Computed values

1. OsNa2Br6 (P2_1/c), 189Os Mössbauer resonance: r2SCAN+rVV10 quadrupole coupling eQV_zz at the Os site 24.38 mm/s, electric field gradient Vzz at Os 34.2 ×10²¹ V/m², quadrupole asymmetry parameter for osmium 0.16
2. OsNaF6 (Fm-3m), 189Os Mössbauer resonance: r2SCAN meta-GGA quadrupole coupling eQV_zz at the Os site -0.01 mm/s, electric field gradient Vzz at Os -0.009 ×10²¹ V/m², quadrupole asymmetry parameter for osmium 0.00
3. Ba3In2OsO9 (Immm), 189Os Mössbauer spectrum: r2SCAN meta-GGA quadrupole coupling eQV_zz at the Os site -8.98 mm/s, electric field gradient Vzz at Os -12.6 ×10²¹ V/m², quadrupole asymmetry parameter for osmium 0.38
4. KOs2O6 (Fd-3m), 189Os Mössbauer spectrum: r2SCAN meta-GGA quadrupole coupling eQV_zz at the Os site -5.22 mm/s, electric field gradient Vzz at Os -7.34 ×10²¹ V/m², quadrupole asymmetry parameter for osmium 0.28
5. OsCo2Cr (Cmcm), 189Os Mössbauer resonance: r2SCAN meta-GGA quadrupole coupling eQV_zz at the Os site 4.82 mm/s, electric field gradient Vzz at Os 6.77 ×10²¹ V/m², quadrupole asymmetry parameter for osmium 0.28
6. Os4Tm5Ge10 (P4/mbm), 189Os Mössbauer resonance: r2SCAN meta-GGA quadrupole coupling eQV_zz at the Os site -7.16 mm/s, electric field gradient Vzz at Os -10.1 ×10²¹ V/m², quadrupole asymmetry parameter for osmium 0.52
7. Os2DyK3O9 (P-3m1), 189Os Mössbauer resonance: r2SCAN meta-GGA quadrupole coupling eQV_zz at the Os site -0.93 mm/s, electric field gradient Vzz at Os -1.30 ×10²¹ V/m², quadrupole asymmetry parameter for osmium 0.00
8. PbCuOsO5 (C2/c), 189Os Mössbauer spectrum: r2SCAN meta-GGA quadrupole coupling eQV_zz at the Os site 13.36 mm/s, electric field gradient Vzz at Os 18.8 ×10²¹ V/m², quadrupole asymmetry parameter for osmium 0.67
9. OsScBa2O6 (Fm-3m), 189Os Mössbauer resonance: r2SCAN meta-GGA quadrupole coupling eQV_zz at the Os site -0.07 mm/s, electric field gradient Vzz at Os -0.102 ×10²¹ V/m², quadrupole asymmetry parameter for osmium 0.00
10. OsC3O3I2 (C2/m), 189Os Mössbauer spectrum: r2SCAN+rVV10 quadrupole coupling eQV_zz at the Os site -7.20 mm/s, electric field gradient Vzz at Os -10.1 ×10²¹ V/m², quadrupole asymmetry parameter for osmium 0.31
11. Rb3OsO5 (Cmcm), 189Os Mössbauer spectrum: r2SCAN meta-GGA quadrupole coupling eQV_zz at the Os site -38.23 mm/s, electric field gradient Vzz at Os -53.7 ×10²¹ V/m², quadrupole asymmetry parameter for osmium 0.58
12. IrOsGd2P2O2 (P-4m2), 189Os Mössbauer resonance: r2SCAN meta-GGA quadrupole coupling eQV_zz at the Os site 8.84 mm/s, electric field gradient Vzz at Os 12.4 ×10²¹ V/m², quadrupole asymmetry parameter for osmium 0.00
13. FeOsO4 (I41md), 189Os Mössbauer spectrum: r2SCAN meta-GGA quadrupole coupling eQV_zz at the Os site -4.57 mm/s, electric field gradient Vzz at Os -6.41 ×10²¹ V/m², quadrupole asymmetry parameter for osmium 0.03
14. Sr2CmOsO6 (P21/c), 189Os Mössbauer spectrum: r2SCAN meta-GGA quadrupole coupling eQV_zz at the Os site 1.12 mm/s, electric field gradient Vzz at Os 1.57 ×10²¹ V/m², quadrupole asymmetry parameter for osmium 0.48
15. Os2NaCs3O9 (P6_3/mmc), 189Os Mössbauer resonance: r2SCAN meta-GGA quadrupole coupling eQV_zz at the Os site 11.57 mm/s, electric field gradient Vzz at Os 16.2 ×10²¹ V/m², quadrupole asymmetry parameter for osmium 0.06
16. TiOsP (P-62m), 189Os Mössbauer spectrum: r2SCAN meta-GGA quadrupole coupling eQV_zz at the Os site 2.26 mm/s, electric field gradient Vzz at Os 3.17 ×10²¹ V/m², quadrupole asymmetry parameter for osmium 0.34
17. OsSi4As4 (P1), 189Os Mössbauer resonance: r2SCAN meta-GGA quadrupole coupling eQV_zz at the Os site -2.92 mm/s, electric field gradient Vzz at Os -4.10 ×10²¹ V/m², quadrupole asymmetry parameter for osmium 0.75
18. OsTl2Br4F2 (C2/m), 189Os Mössbauer resonance: r2SCAN+rVV10 quadrupole coupling eQV_zz at the Os site 11.15 mm/s, electric field gradient Vzz at Os 15.6 ×10²¹ V/m², quadrupole asymmetry parameter for osmium 0.04
19. Os2MgSr3O9 (P-3m1), 189Os Mössbauer resonance: r2SCAN meta-GGA quadrupole coupling eQV_zz at the Os site -0.50 mm/s, electric field gradient Vzz at Os -0.70 ×10²¹ V/m², quadrupole asymmetry parameter for osmium 0.00
20. OsNaAsO6 (C2), 189Os Mössbauer resonance: r2SCAN meta-GGA quadrupole coupling eQV_zz at the Os site -11.81 mm/s, electric field gradient Vzz at Os -16.6 ×10²¹ V/m², quadrupole asymmetry parameter for osmium 0.19
21. OsCs4H6 (Im-3m), 189Os Mössbauer resonance: r2SCAN+rVV10 quadrupole coupling eQV_zz at the Os site -12.91 mm/s, electric field gradient Vzz at Os -18.1 ×10²¹ V/m², quadrupole asymmetry parameter for osmium 0.03
22. Os4Gd3Ge13 (Pm-3n), 189Os Mössbauer resonance: r2SCAN meta-GGA quadrupole coupling eQV_zz at the Os site 3.33 mm/s, electric field gradient Vzz at Os 4.68 ×10²¹ V/m², quadrupole asymmetry parameter for osmium 0.01
23. Os2CeB2 (Fddd), 189Os Mössbauer resonance: r2SCAN meta-GGA quadrupole coupling eQV_zz at the Os site 25.27 mm/s, electric field gradient Vzz at Os 35.5 ×10²¹ V/m², quadrupole asymmetry parameter for osmium 0.44
24. OsAmSr2O6 (P2_1/c), 189Os Mössbauer resonance: r2SCAN meta-GGA quadrupole coupling eQV_zz at the Os site -4.09 mm/s, electric field gradient Vzz at Os -5.74 ×10²¹ V/m², quadrupole asymmetry parameter for osmium 0.71